According to DFT-PBEsol, the band of the O-H stretch of weakly hydrogen-bonded OH bonded to Si (the lower in wavenumber of 2 such; one mode per cell) at the reacting site before the step O-HfCl3* + NH3 → O-HfCl2(NH2)* + HCl (earlier: HfCl4 binds at O-H and loses Cl as HCl) on low-cristobalite SiO2(101) (single-silanol coverage: 4.9 nm⁻²) (1.6 nm² cell) (remark: such values missed their lab check in r2SCAN+rVV10) has a harmonic wavenumber of 3441 cm-1.

At the DFT-r2SCAN level, the H_i–Si_Hf complex in monoclinic hafnium(IV) oxide (charge -1, C1 symmetry, local vibrational mode: the 6th highest of 6, mainly a stretch of O-Si) (remark: its lab check passed, but had no case like this; may lie within the host's longitudinal optical band) shows a harmonic wavenumber of 852 cm-1 and a harmonic wavenumber (³⁰Si in place of ²⁸Si at the defect's Si) of 844 cm-1.

According to DFT-PBEsol, the band of the Si-Si stretch of SiH bonded to two Cl and Si (mixed with the motion of the slab's own bonds; symmetric Si-Cl stretch of Cl bonded to Si; one mode per cell) at the reacting site after the step SiH2Cl2(g) → SiHCl2* + H* (at the two atoms of one dimer (bare Si and bare Si)) on clean 2×1-reconstructed Si(001) surface (2.4 nm² cell) (remark: the product may have lower forms) has a harmonic wavenumber of 437 cm-1.

According to r2SCAN+rVV10, the band of the symmetric C-H stretch of CH3 bonded to N (4 modes per cell) at the reacting site after the step N-H* + Hf(NMe2)4 → N-Hf(NMe2)3* + HNMe2 on β-phase Si3N4 (0001) surface with areal densities of 6.0 NH2/nm² and 6.0 NH/nm² (1.5 nm² cell) (remark: such values missed their lab check in r2SCAN+rVV10; the product may have lower forms) has a harmonic wavenumber (intensity-weighted mean) of 2908 cm-1, an anharmonic wavenumber (Morse estimate) of 2776 cm-1 and a harmonic wavenumber with D in place of H of 2094 cm-1.

At the RPBE at r2SCAN's lattice level, Si on Al's site next to interstitial H in α-Al2O3 (R-3c) (charge -1, C3 symmetry, local vibrational mode: the highest of 2, mainly a stretch of Si-H) (remark: rough, as the stretch pulls hard on its neighbours) shows a harmonic wavenumber of 2732 cm-1.

According to DFT-r2SCAN, the Mg_Ga–B_Ga complex in gallium mononitride (GaN) (charge -1, C1 symmetry, local vibrational mode: the 2nd highest of 8) (remark: may lie within the host's longitudinal optical band) has a harmonic wavenumber of 763 cm-1 and a harmonic wavenumber (¹⁰B in place of ¹¹B at the defect's B) of 774 cm-1.

According to r2SCAN+rVV10, the band of the in-plane vibration of H bonded to three Ru (the lower in wavenumber of 2 such; one mode per cell) at the reacting site after the step NH3 → NH2* + H* (NH3 dissociates at a bond to H) on bare Ru(0001) (1.0 nm² cell) (remark: such values missed their lab check in r2SCAN+rVV10; the product may have lower forms) has a harmonic wavenumber of 805 cm-1 and a harmonic wavenumber with D in place of H of 571 cm-1.

At the ωB97X-D3(BJ) level, gaseous AuCl2⁻ (singlet, anion of: gold dichloride) shows a harmonic wavenumber (mode 1 of 4 in ascending order) of 102 cm-1, a harmonic wavenumber (mode 2 of 4 in ascending order) of 103 cm-1, a harmonic wavenumber (mode 3 of 4 in ascending order) of 318 cm-1 and a harmonic wavenumber (mode 4 of 4 in ascending order) of 342 cm-1.

At the DFT-r2SCAN level, C on Si's site next to Cl on C's site in 4H-SiC (P63mc) (4H polytype, charge +3, Cs symmetry, local vibrational mode: the highest of 4) (remark: may lie within the host's longitudinal optical band) shows a harmonic wavenumber of 1006 cm-1 and a harmonic wavenumber (¹³C in place of ¹²C at the defect's C) of 986 cm-1.

According to rev-vdW-DF2, the band of the up-and-down vibration of H bonded to three Cu (one mode per cell) at the reacting site after the step aniline → NHPh* + H* (aniline dissociates at a bond to H) on adsorbate-free Cu(111) (0.9 nm² cell) (remark: such values missed their lab check in r2SCAN+rVV10; the product may have lower forms) has a harmonic wavenumber of 1066 cm-1.

At the DFT-r2SCAN level, the H_i–O_As complex in aluminium arsenide (AlAs) (charge 0, Cs symmetry, local vibrational mode: the 4th highest of 10 found about its light atoms) (remark: further local modes may be missing) shows a harmonic wavenumber of 537 cm-1 and a harmonic wavenumber (¹⁸O in place of ¹⁶O at the defect's O) of 516 cm-1.

According to ωB97X-D3(BJ), gaseous SiFBr2⁻ (singlet, anion of: dibromofluorosilyl radical) has a harmonic wavenumber (mode 1 of 6 in ascending order) of 95 cm-1, a harmonic wavenumber (mode 2 of 6 in ascending order) of 178 cm-1, a harmonic wavenumber (mode 3 of 6 in ascending order) of 210 cm-1, a harmonic wavenumber (mode 4 of 6 in ascending order) of 322 cm-1, a harmonic wavenumber (mode 5 of 6 in ascending order) of 362 cm-1 and a harmonic wavenumber (mode 6 of 6 in ascending order) of 754 cm-1.